Simulation summary

We ran r2SCAN on PBEsol geometries on randomly distributed Mg_Al substitutional defects in cubic AlIr (Pm-3m, No. 221) (concentration 12% on the aluminum sublattice, 6.1 per 100 sites overall) and found that its density of states at the Fermi level is 0.11 states/(eV atom).
When an unsupported Ø 1.15 nm nanowire with [100] axial orientation, made of tetragonal HfAl3 (I4/mmm, No. 139) (D0_22, 24-atom repeat unit (Al18Hf6)) is calculated with PBEsol + non-self-consistent spin-orbit coupling on rescaled r2SCAN geometries (remark: partly reconstructed from the ideal cut), the density of states at the Fermi level is 0.604 states/(eV atom).
We ran r2SCAN on a freestanding 1.17 nm thick membrane with (110) surface orientation, made of cubic Nb (Im-3m, No. 229) (thickness: 5 atomic layers, adsorbate: O (ordered, top side only), coverage: 6.4 atoms/nm²) and found that its density of states at the Fermi level (per atom of the conductor) is 1.26 states/(eV atom).
We ran PBEsol on an unsupported Ø 1.52 nm nanowire with [2-1-10] axial orientation, made of hexagonal Co (P63/mmc, No. 194) (43 atoms per unit cell) (remark: a lower magnetic state may have been missed) and found that its density of states at the Fermi level is 0.890 states/(eV atom).
When a freestanding 0.64 nm thick membrane with (111) surface orientation, made of cubic AlNb3 (Pm-3n, No. 223) (9 atomic planes thick, aluminum outermost on each side) is calculated with RPBE on rescaled r2SCAN geometries, the density of states at the Fermi level is 0.966 states/(eV atom).
We ran LDA on PBEsol geometries on randomly placed Al atoms on Co sites in CoAl (Pm-3m) (11.8 per 100 lattice sites, or 24% of the Co sites, begun with parallel moments) and found that its density of states at the Fermi level is 0.59 states/(eV atom).
When a free-standing 2.33 nm thick (110) film of OsAl (Pm-3m) (11 atomic layers) is calculated with r2SCAN, the density of states at the Fermi level is 0.710 states/(eV atom).
We ran PBEsol + non-self-consistent spin-orbit coupling on rescaled r2SCAN geometries on a freestanding 1.47 nm thick membrane with (0001) surface orientation, made of trigonal Ta2N (P-3m1, No. 164) (atomic layers: 9, termination: Ta on N (both surfaces), as-cut outer layer spacing: 1.26 Å) and found that its density of states at the Fermi level is 0.416 states/(eV atom).